r²SCAN+rVV10 run on InBr₂Cl [Cm] finished: magnitude of the Cl quadrupole coupling constant = 24.7 MHz, highest-frequency Cl NQR line = 13.0 MHz
r²SCAN+rVV10 run on BiP (bismuth phosphide) [C2/m] finished: mean atomic volume = 28.9 A^3/atom
r2SCAN meta-GGA run on ErNb6Sn5 [R-3m] finished: plasma energy ħω_p = 1.79 eV, Fermi-surface rms average of vF = 2.37 ×10⁵ m/s, resistivity–mean free path product (ρλ) = 42.8 ×10⁻¹⁶ Ω m², smallest principal plasma frequency = 0.96 eV, ħω_p (max) = 2.09 eV, ρ × λ (best axis) = 32.7 ×10⁻¹⁶ Ω m²
HSE06 hybrid DFT run on YNpBr6 [C2] finished: calculated minimum direct band gap = 3.40 eV
r²SCAN+rVV10 run on C₁₀H₁₇NO₃S [P1̄] finished: conduction-band effective mass 4° off the bc-plane normal = 1.5 m_e, me* at 26° from the (010) plane normal = 12 m_e, electron effective mass along an axis tilted 4 degrees from [011̄] = 14 m_e
r²SCAN shifted to the HSE06 gap run on ZnCuP₂O₇ [P1̄] finished: n(589 nm) nearly ⊥ ab = 1.64, refractive index at 589 nm for light polarized at 8° to a = 1.74, RI at 589 nm (vibration direction 3° from b) = 1.74
r2SCAN meta-GGA run on Sn₂NiSr [Pnma] finished: interband part of Im ε(ω) at a photon energy of 3 eV = 9.7, interband part of Im ε(ω) at a photon energy of 5 eV = 7.0
r2SCAN meta-GGA run on ZnMgCaF₆ [P3̄1c] finished: Bader partial charge averaged over Ca sites = 1.71 e, Bader partial charge averaged over Mg sites = 1.79 e, Bader partial charge averaged over Zn sites = 1.51 e, Bader partial charge averaged over F sites = -0.84 e
r2SCAN meta-GGA run on Ga₂ZnAg₂Mg₄ [P1̄] finished: elastic stiffness C11 = 92.1 GPa, elastic stiffness C12 = 48.9 GPa, elastic stiffness C13 = 46.2 GPa, elastic stiffness C22 = 105 GPa, elastic stiffness C23 = 38.3 GPa, elastic stiffness C33 = 88.0 GPa
r2SCAN meta-GGA run on ZnPt₆Ba₂B [R3̄m] finished: DOS at EF with SOC = 0.37 per eV per atom
r2SCAN meta-GGA run on Pt₁₂Pd₃Mn [P4/mmm] finished: Bader partial charge averaged over Mn sites = 1.14 e, Bader partial charge averaged over Pd sites = 0.18 e, Bader partial charge averaged over Pt sites = -0.14 e
r2SCAN meta-GGA run on TbSmCF₂ [P3m1] finished: energy spacing of the two uppermost valence bands = 0.00 eV
HSE06 hybrid DFT run on BaSe₂ (barium diselenide) [Cm] finished: calculated minimum direct band gap = 2.01 eV, bandgap calculated with spin–orbit coupling (SOC) = 1.97 eV
r2SCAN meta-GGA run on Ca2Zn [C2/m] finished: mean atomic volume = 31.8 A^3/atom
r²SCAN+U run on CoCaP₂O₇ [P2₁/c] finished: n(Co 3d) per atom summed over filled states = 7.2, occupied Co 3d band center relative to the valence band maximum = -2.30 eV, n(P 3p) per atom summed over filled states = 1.1, occupied P 3p band center relative to the valence band maximum = -5.83 eV, n(O 2p) per atom summed over filled states = 5.1, occupied O 2p band center relative to the valence band maximum = -3.45 eV
r²SCAN+rVV10 run on YBaBSe₄ [P2₁/m] finished: electron effective mass me* along the b direction = 0.54 m_e, electron effective mass along an axis tilted 9 degrees from [101̄] = 0.63 m_e, conduction-band effective mass 21° off the bc-plane normal = 1.7 m_e
r2SCAN meta-GGA run on ordered Hg₀.₅Cd₀.₅InI₂ [C2/m] finished: r²SCAN bandgap excluding SOC = 1.10 eV
r2SCAN meta-GGA run on AgTiZr₂O [P4/mmm] finished: mean Zr Bader volume = 16.2 Å³, mean Ti Bader volume = 13.6 Å³, mean Ag Bader volume = 26.3 Å³, mean O Bader volume = 10.1 Å³
r²SCAN+rVV10 run on CeNaBr₄ [C2/m] finished: mean Na Bader volume = 9.7 Å³, mean Ce Bader volume = 21.0 Å³, mean Br Bader volume = 41.9 Å³
r²SCAN+rVV10 run on MnAgRb₂S₄ [Fddd] finished: magnetic moment = 0.25 μ_B/atom
r2SCAN meta-GGA run on Sc3PbC [Pm-3m] finished: interband part of Im ε(ω) at a photon energy of 3 eV = 15, interband part of Im ε(ω) at a photon energy of 5 eV = 8.1
r2SCAN meta-GGA run on Y₆Ge₂As₃Se [C2/m] finished: arsenic 4s band centre (filled states only, Fermi level at zero) = -10.36 eV, n(As 4p) per atom summed over filled states = 4.0, arsenic 4p band centre (filled states only, Fermi level at zero) = -2.26 eV, n(Se 4p) per atom summed over filled states = 4.7, selenium 4p band centre (filled states only, Fermi level at zero) = -3.92 eV
r2SCAN meta-GGA run on Mg16InAl12 [I-43m] finished: perceptual lightness L* = 94, a* = 0.00, CIELAB yellow-blue coordinate b* = 0.00, C* (CIELAB color) = 0.00
r2SCAN meta-GGA run on RbInF₄·2H₂O [C2/c] finished: elastic stiffness C46 = 0.9 GPa
r2SCAN meta-GGA run on Al4SiC4 [P63mc] finished: mean Al Bader volume = 4.3 Å³, mean Si Bader volume = 5.1 Å³, mean C Bader volume = 19.6 Å³
r2SCAN meta-GGA run on AlRhTi₂ [I4/mmm] finished: bare Drude plasma energy = 2.25 eV, minimum Drude plasma frequency over polarization directions = 1.56 eV, energy of the lowest-lying plasmon = 16.60 eV, αs (opaque sample) = 42 %, T_lum (film thickness 10 nm) = 23 %, hyperbolic window width = 0.00 eV
r²SCAN shifted to the HSE06 gap run on Cs₂WO₄ (cesium tungstate) [C2/m] finished: n (λ = 589 nm, E at 41° to c) = 1.73, refractive index at 589 nm for light polarized at 15° to a = 1.75, refractive index nb at 589 nm = 1.75
r2SCAN meta-GGA run on BiSn₃Rh₄ [Pm] finished: n(Rh 4d) per atom summed over filled states = 8.5, rhodium 4d band centre (filled states only, Fermi level at zero) = -2.38 eV, n(Sn 5s) per atom summed over filled states = 1.4, tin 5s band centre (filled states only, Fermi level at zero) = -7.64 eV, n(Sn 5p) per atom summed over filled states = 2.4, tin 5p band centre (filled states only, Fermi level at zero) = -3.26 eV
r2SCAN meta-GGA run on GaTi₃Hf₃Sb₂ [P6̄2m] finished: bare Drude plasma energy = 1.70 eV, minimum Drude plasma frequency over polarization directions = 1.24 eV, energy of the lowest-lying plasmon = 17.73 eV, αs (opaque sample) = 46 %, T_lum (film thickness 10 nm) = 31 %, hyperbolic window width = 0.00 eV
r²SCAN + spin-orbit coupling run on BeCaKCl₅ [C2/c] finished: valence-band spin splitting = 0.00 meV, coefficient α of the SOC-induced valence-band spin splitting = 0.00 eV Å, conduction-band spin splitting Δc = 0.00 meV, conduction band spin splitting parameter αc = 0.00 eV Å
r2SCAN meta-GGA run on In₃AgPt₄Sr₂ [P4̄m2] finished: K0 = 90 GPa
r2SCAN meta-GGA run on SrYAgF6 [P-31c] finished: mean Ag Bader volume = 20.8 Å³, mean Sr Bader volume = 17.8 Å³, mean Y Bader volume = 12.3 Å³, mean F Bader volume = 17.7 Å³